DFT results

We ran transition-state theory on rev-vdW-DF2//r2SCAN+rVV10 on the reaction [C5HF6O2]* + Mo(CO)6 → [C5HF6O2]Mo(CO)5* + CO at a full inhibitor layer of hexafluoroacetylacetone (enol) (bound by Hhfac → C5HO2F6* + ½ H2; 2.8 per nm²) on TiN(100) (clean surface) (1.78 nm² periodic slab, gas held at 10 Pa) (remark: not checked against measurements; from a constrained structure, not a true saddle; with estimated vibrations) and found that its log10 of the reactive uptake coefficient at 250 °C is -54.0.

When the reaction O-H* + Hf(NMe2)4 → O-Hf(NMe2)3* + HNMe2 (Hf(NMe2)4 = tetrakis(dimethylamido)hafnium) at a full inhibitor layer of 1,2-ethanedithiol (bound by ethanedithiol + OH* → C2H5S2* + H2O; 3.3 per nm²), less one molecule per cell, on OH-terminated amorphous HfO2 (6.7 OH nm⁻²) (1.19 nm² periodic slab, gas held at 10 Pa) is calculated with transition-state theory on HSE06-D3(BJ)//r2SCAN+rVV10 (remark: not checked against measurements; from a constrained structure, not a true saddle; one patch of a glass that a learned potential made; with estimated vibrations), the log10 of the reactive uptake coefficient at 250 °C is 0.0.

We ran transition-state theory on optB88-vdW//r2SCAN+rVV10 on the reaction Mo(C6H6)2 → C12H11Mo* + H* (by C-H scission) at a full inhibitor layer of butanethiol (bound by BuSH → C4H9S* + ½ H2; 6.1 per nm²) on bare W(110) surface (1.48 nm² periodic slab, gas held at 10 Pa) (remark: not checked against measurements; a structure isn't fully relaxed; from a constrained structure, not a true saddle; the inhibitors move aside, over an unknown barrier; with estimated vibrations) and found that its log10 of the reactive uptake coefficient at 250 °C is -62.4.

When the reaction MoO2Cl2 → MoO2Cl* + Cl* at a full inhibitor layer of phenylphosphonic acid (bound by PhPO3H2 → PC6H6O3* + ½ H2; 2.0 per nm²), less one molecule per cell, on bare Mo(110) surface (1.54 nm² periodic slab, gas held at 10 Pa) is calculated with transition-state theory on rev-vdW-DF2//r2SCAN+rVV10 (remark: not checked against measurements; an upper limit; with estimated vibrations), the log10 of the reactive uptake coefficient at 400 °C is 0.0.

When the reaction O-H* + Mn(iPr-amd)2 → O-Mn(iPr-amd)* + HiPr-amd (Mn(iPr-amd)2 = bis(N,N'-diisopropylacetamidinato)manganese) on methylated amorphous SiO2 as a model for SiOCH, with 2.8 Si–CH3 nm⁻² and 1.4 OH nm⁻² (1.45 nm² periodic slab, gas held at 10 Pa) is calculated with transition-state theory on rev-vdW-DF2//r2SCAN+rVV10 (remark: this method missed its lab check on sticking probabilities; an upper limit; no saddle was found; one patch of a glass that a learned potential made; the slab may have a lower form), the log10 of the reactive uptake coefficient at 250 °C is 0.0.